At the PBEsol on HSE06 geometries level, a complex of lithium substituting for gallium and silicon substituting for gallium (LiGa–SiGa) in wurtzite GaN (charge +1, spin 1, about C1 symmetry, nucleus: Ga with 4 N at 1.93 to 1.95 Å, 1.95 Å from the atom with the most spin) shows a ⁶⁹Ga quadrupolar coupling constant C_Q of 9.72 MHz and a net unpaired spin inside the atomic Voronoi polyhedron of -0.001 electrons.
According to DD-PBE0 on HSE06 geometries, a complex of beryllium substituting for gallium and silicon substituting for gallium (BeGa–SiGa) in β-Ga2O3 (charge +1, spin 1/2, on the Ga site with 4 O at a mean 1.84 Å and the Ga site with 4 O at a mean 1.84 Å, about Cs symmetry, nucleus: Ga with 4 O at 1.83 to 1.87 Å, 3.37 Å from the atom with the most spin, mean of 2 alike) has a ⁶⁹Ga quadrupolar coupling constant C_Q of 22.6 MHz and a net unpaired spin inside the atomic Voronoi polyhedron of 0.000 electrons.